Computed values

crystal & case & functional & remark & result \\
\hline
amorphous SiO2 with an OH coverage of 4.1 nm⁻² & etch step (*O)2SiF2 + HCl(g) + H2O(g) → (*O)SiClF2 + *OH + H2O(g) (HCl breaking the Si-O back bond, with H2O as the proton's relay; once the site has reacted with 1 HF), at a site where one Si atom starts bonded to F at 1.57, F at 1.58, O at 1.59, O at 1.61 Å, 1.45 nm² cell & ωB97M-V//r2SCAN+rVV10 & not checked against measurements; one patch of a glass that a learned potential made; one site of one small amorphous model; the surface is metastable, as it has a lower form & coadsorption energy of the two molecules before reaction (negative = bound) -1.03 eV; overall reaction energy, separated reactants to separated products 0.01 eV; reaction energy from the separated reactants to the separated products, at the best site found -0.08 eV; energy of the adsorbed product state with respect to the separated reactants -0.47 eV; desorption energy (E_des) of the gas-phase product 0.48 eV \\
Si(100)-(2×1) fully covered by NH2–Si–Si–H dimers, all oriented the same way within the row & etch step (*Si)2(*SiH)Si(NH2) + HF(g) + H2O(g) → (*Si)(*SiH)SiF(NH2) + *SiH + H2O(g) (HF breaking the Si-Si back bond, with H2O as the proton's relay), 1.18 nm² cell & HSE06-D3(BJ)//r2SCAN+rVV10 & not checked against measurements & coadsorption energy E_coads of both reactant molecules (negative = bound) -1.24 eV; overall reaction energy (isolated reactants to isolated products) -0.55 eV; reaction energy from separated reactants to separated products at the most favorable site found -0.70 eV; energy change on forming the adsorbed products from the separated reactants -0.89 eV \\
β-Si3N4(0001) surface with 6.0 NH2 groups and 6.0 NH groups per nm² & etch step (*N)2SiF2 + HF(g) + MeOH(g) → (*N)SiF3 + *NH + CH3OH(g) (HF breaking the Si-N back bond, with MeOH as the proton's relay; once the site has reacted with 1 HF; the site also has a dative bond to *NH2), 1.50 nm² cell & r2SCAN+rVV10 & not checked against measurements; a lower adsorbed state, with the proton already passed, may exist & coadsorption energy E_coads of both reactant molecules (negative = bound) -1.36 eV \\